{"formula": "bixbyite In2O3", "sg": "Ia-3", "case": "Sn on In's site next to a vacancy of In, charge -1, spin 1/2, on the In site with 6 O at a mean 2.18 Å and the In site with 6 O at a mean 2.19 Å, about C1 symmetry, nucleus: In with 6 O at 2.16 to 2.20 Å, 2.2 Å from the atom with the most spin", "xc": "PBEsol on HSE06 geometries", "remark": "this charge is never the stable one; the isotropic part lacks core polarization", "isotropic ¹¹⁵In hyperfine coupling a [MHz]": -147, "axial ¹¹⁵In hyperfine coupling b (A∥ = a + 2b) [MHz]": -0.77}